Simulation summary

PBEsol run on Ba6In2NF (Fm-3m), -2.4% uniaxial strain along [001] finished: ρ_calc = 5.465 g/cm³, mean nearest-neighbour distance = 2.904 Å, shortest bond length from Ba to its first coordination sphere = 2.626 Å, distance from barium to the furthest atom in its first coordination sphere = 2.872 Å, average transverse strain = 0.830 %